Simulation summary

Compound; Symmetry; Theory; Reflectance (450 nm) [%]; Reflectance (550 nm) [%]; Reflectance (633 nm) [%]; Reflectance (650 nm) [%]
BaSrPdIn; R3m; r2SCAN+rVV10; 37; 58; 57; 60
YRh12B6; R-3m; r2SCAN meta-GGA; 57; 59; 61; 61